DFT results

formula; symmetry; case; theory; remark; conduction-band effective mass [mₑ]
ScGe2SbTe5; P3m1; +2.4% biaxial strain in the (0001) plane, other dimensions held; LDA; -; 0.25
O3-NaCoO2; R-3m; +3% uniaxial strain along [1-100]; PBEsol; -; 1.10
KBiZr2O6; Pmm2; -; r²SCAN; doubtful; 1.26
Na2Pd3Se4; Fddd; -; PBEsol; -; 0.40
alpha-NaS; P-62m; -; PBE; -; 0.36
PbZnO2; P4mm; +1.2% uniaxial strain along [110]; rev-vdW-DF2; doubtful; 0.72
Al8C4S3O; R3m; +1.5% biaxial strain in the (0001) plane, other dimensions held; PBEsol; -; 0.31
BaSrHfTiO6; Pmmm; -; r²SCAN; -; 0.71
Sc2In2AlN5; R3m; -; PBEsol; -; 0.40
Sc2GaN3; Cm; on the lattice of In2GaN3; PBEsol; -; 0.40
Na5AgF6; P2/m; +1.6% uniaxial strain along [100]; LDA; -; 0.68
ZrSnS2Se2; P-3m1; -; rev-vdW-DF2; doubtful: the gap is so narrow that the bands may be inverted; 0.44